crystal & theory & result \\
\hline
gas-phase proton-transfer reaction Hf(CH$_{3}$O)Cl$_{3}$ + CH$_{3}$OH → Hf(CH$_{3}$O)$_{2}$Cl$_{2}$ + HCl & ωB97X-D3(BJ) & length of the reacting Hf–Cl bond in the first reactant 2.34 angstrom; MBO(Hf–Cl) for the reacting bond in the first reactant 1.09; Hirshfeld atomic charge on hafnium in reactant 1 0.71 e; internuclear distance of the reacting H–O bond in the second reactant 0.96 angstrom; Mayer bond index for the H-O bond that reacts in the second reactant 0.98 \\
gas-phase ligand exchange Hf(N(CH3)2)4 + Al(CH3)2Cl → Hf(N(CH3)2)3Cl + Al(N(CH3)2)(CH3)2 & ωB97X-D3(BJ) & d(Hf–Cl) of the new bond in the first product 2.41 angstrom; Mayer bond order between the newly bonded Hf and Cl atoms in the first product 1.01; Hirshfeld atomic charge of hafnium in product 1 0.65 e; d(Al–N) of the new bond in the second product 1.78 angstrom; Al-N Mayer BO (bond formed, product 2) 1.14; Hirshfeld charge of the aluminum atom in the second product 0.57 e \\